DFT results

Formula & Symmetry & Method & Computed minimum vertical gap between the valence and conduction bands [eV] & Computed energy gap including spin-orbit interaction [eV] \\
\hline
MgAl2GeN4 & I-42m & HSE06 & 4.70 & 4.69 \\